DFT results

According to ωB97X-D3(BJ), the gas-phase reaction W(NH2)2Cl4 + NH3 → W(NH2)3Cl3 + HCl has a new W–N bond length in the first product of 1.93 angstrom, a first-product Mayer bond order for the newly created W–N bond of 1.35, a Hirshfeld stockholder charge on the first product's tungsten atom of 0.64 e, a distance between the newly bonded H and Cl atoms in the second product of 1.28 angstrom and a MBO(H–Cl) for the new bond in the second product of 0.99.